First-principles data

compound; symmetry; method; remark; bulk modulus [GPa]
AsInS2; R3m; LDA; doubtful: it relaxed to a cell whose proportions differ from the given one's by over 8%; 41
Hg5CdS2Te4; P3m1; r²SCAN; -; 43
AgTi; I41/amd; PET-OMat-S (machine-learned potential); -; 103
CoRu3Sc2; R-3m; r²SCAN; -; 183
Ag4HfSc5; P4/mmm; PET-OMat-S (machine-learned potential); -; 78
In2SnC; P63/mmc; HISS; -; 83
TaFe4Hg; F-43m; GGA-PBEsol; -; 210
TlAg7; Fm-3m; r²SCAN; -; 92
CaZnV2O7; C2; HSE06; -; 91
BeCaAsH; P3m1; SevenNet-0 (machine-learned potential); -; 67
Mo2Hf3C2N3; R3m; MACE-MPA-0 (machine-learned potential); -; 272
VZrHf2O8; Pmm2; MACE-MPA-0 (machine-learned potential); -; 113
PdPt2Ni2Ru; P4/mmm; PET-OMat-S (machine-learned potential); -; 212
Mg2CaGe2; I4/mmm; r²SCAN; -; 55
BaPbHgO2Cl2; Cm; GGA-PBEsol; -; 37
ScSiTe3; P-31m; HSE06+D3; -; 20